Computed values

tetragonal LiNaSeO$_{4}$ (space group I-4) by DFT (LDA) (remark: doubtful: it includes the strain energy of another functional's geometry) -> formation energy -1.57 eV/atom
hexagonal Ag$_{5}$Ti (space group P-62m) by r²SCAN+SOC -> calculated band gap 0.00 eV
trigonal GaSc$_{3}$O$_{6}$ (space group P-3m1) by evGW@r²SCAN -> calculated band gap 4.82 eV
orthorhombic SnAu (space group Cmcm) by hybrid DFT (HSE06) (remark: doubtful: it includes the strain energy of another functional's geometry) -> energy relative to the P63/mmc structure 54.50 meV/atom
Au3P2 (space group P-4m2) by DFT-PBEsol -> resistivity times mean free path, ρλ (along c) 15.85 10⁻¹⁶ Ω m²
orthorhombic AlO (space group Imm2) by r²SCAN+D3(BJ)-ATM -> calculated band gap 2.52 eV
Sr2HfAlO6 (space group Fm-3m) by DFT-PBEsol -> phonon-limited resistivity at 300 K 33.8 μΩ cm
rhombohedral SnMgSe$_{2}$ (space group R-3m) by DFT-PBEsol -> elastic constant C33 92.16 GPa, elastic constant C44 39.41 GPa, Poisson's ratio (Hill average) 0.285, longitudinal speed of sound in a polycrystal 4.361 km/s, transverse speed of sound in a polycrystal 2.393 km/s, elastic Debye temperature 276.9 K
orthorhombic ordered Mg$_{0.25}$Hg$_{0.75}$S$_{0.5}$Te$_{0.5}$ (space group Amm2) by PET-OMAD-S (machine-learned potential) -> volume 29.2 Å³/atom
cubic ZnNiRhZr (space group F-43m) by r²SCAN+rVV10 -> formation energy -0.56 eV/atom
NaAlSTe (space group I212121) by PET-OMAD-S (machine-learned potential) -> formation energy -0.90 eV/atom
orthorhombic ZnBeS$_{2}$ (space group Pmn2$_{1}$) by PET-MAD-S 1.6 (machine-learned potential) -> formation energy -1.13 eV/atom
monoclinic ZnMn$_{3}$S$_{2}$Te$_{2}$ (space group Pm) by DFT-PBEsol -> hole mass (harmonic mean over directions) 0.449 m_e, shear modulus (Hill average) 14.72 GPa, Young's modulus (Hill average) 38.66 GPa, largest spin moment on one atom 4.009 μB, Poisson's ratio (Hill average) 0.313, longitudinal speed of sound in a polycrystal 3.292 km/s
tetragonal CoCu$_{2}$Ba$_{2}$O$_{2}$Se$_{2}$ (space group I4/mmm) by mBEEF (remark: doubtful: it includes the strain energy of another functional's geometry) -> formation energy -1.39 eV/atom
tetragonal ZrCu$_{4}$S$_{4}$ (space group I-42m), -0.8% (110) biaxial strain by DFT-PBEsol (remark: without LO-TO splitting) -> highest zone-center phonon frequency 447 cm-1
tetragonal InNaRb$_{2}$F$_{6}$ (space group I4/m), +1.2% (110) biaxial strain by HISS+SOC -> calculated band gap 8.83 eV